* β-Si₃N₄(0001) slab terminated by 6.0 NH₂ and 6.0 NH per square nanometer of surface, surface N atom (bonded to 2 H and Si, and to Zn of the adsorbate; donating an H bond to N; level with the adsorbate-free surface's top heavy atom) beside the adsorbed product of the step N-H* + ZnEt2 → N-ZnEt* + C2H6, θ = 0.67 nm⁻²: PBEsol ΔSCF on r²SCAN+rVV10 geometries (remark: its lab check passed, but had no case like this; the product may have lower forms) E_B(N 1s) (adsorbate-free surface E_vac = 0, calibrated to one experimental line) 402.52 eV, N 1s CLS relative to the substrate component 1.97 eV
* Ru(0001) surface with a 1/4 ML p(2×2) oxygen adlayer in hcp hollow sites, N atom (bonded to 3 H, and to Ru of the surface) of intact adsorbed NH3, θ = 0.99 nm⁻²: PBEsol ΔSCF on r²SCAN+rVV10 geometries binding energy of the N 1s photoemission line (zero at the Fermi level, calibrated using one measured line) 400.06 eV